{"compound": "La2Ir2Zn", "space_group": "C2/c", "method": "r²SCAN", "plasma frequency [eV]": 2.15, "rms Fermi velocity [×10⁵ m/s]": 3.24, "resistivity times mean free path [×10⁻¹⁶ Ω m²]": 37.1, "lowest plasma frequency [eV]": 1.96, "highest plasma frequency [eV]": 2.47, "resistivity times mean free path along best axis [×10⁻¹⁶ Ω m²]": 29.0}
{"compound": "Ba2CuAl7", "space_group": "P-4m2", "method": "r²SCAN", "plasma frequency [eV]": 3.50, "rms Fermi velocity [×10⁵ m/s]": 5.48, "resistivity times mean free path [×10⁻¹⁶ Ω m²]": 23.4, "lowest plasma frequency [eV]": 2.63, "highest plasma frequency [eV]": 3.86, "resistivity times mean free path along best axis [×10⁻¹⁶ Ω m²]": 19.7}
{"compound": "Co4Zn5", "space_group": "I4/mmm", "method": "r²SCAN", "plasma frequency [eV]": 6.12, "rms Fermi velocity [×10⁵ m/s]": 6.47, "resistivity times mean free path [×10⁻¹⁶ Ω m²]": 11.1, "lowest plasma frequency [eV]": 6.11, "highest plasma frequency [eV]": 6.13, "resistivity times mean free path along best axis [×10⁻¹⁶ Ω m²]": 10.1}
{"compound": "Ni2GeP", "space_group": "No. 62", "method": "r²SCAN", "plasma frequency [eV]": 4.53, "rms Fermi velocity [×10⁵ m/s]": 5.89, "resistivity times mean free path [×10⁻¹⁶ Ω m²]": 14.7, "lowest plasma frequency [eV]": 3.35, "highest plasma frequency [eV]": 5.94, "resistivity times mean free path along best axis [×10⁻¹⁶ Ω m²]": 9.38}